{"compound": "4H-silicon carbide", "system": "nearest-neighbor B_C–Si_C pair, 4H phase, q = -1, C lattice site with 4 C–Si distances of 1.89 Å", "method": "DFT (r2SCAN)", "remark": "such values missed their lab check; the frozen core may make Si's shifts 10 to 20% too large", "Si 2p initial-state CLS (binding-energy scale, perfect-crystal reference) of one atom at a distance of 1.3 Å from the defect centre [eV]": -1.64, "Si 2p initial-state CLS (binding-energy scale, perfect-crystal reference) of one atom at a distance of 1.6 Å from the defect centre [eV]": -3.27, "initial-state Si 2p core-level binding-energy shift relative to the perfect crystal, averaged over 2 atoms 2.4 Å from the defect center [eV]": -1.04, "Si 2p initial-state CLS (binding-energy scale, perfect-crystal reference) of one atom at a distance of 2.6 Å from the defect centre [eV]": -0.95, "Si 2p initial-state CLS (binding-energy scale, perfect-crystal reference) of one atom at a distance of 2.7 Å from the defect centre [eV]": -0.87, "Si 2p initial-state CLS (binding-energy scale, perfect-crystal reference) of one atom at a distance of 3.3 Å from the defect centre [eV]": -1.13}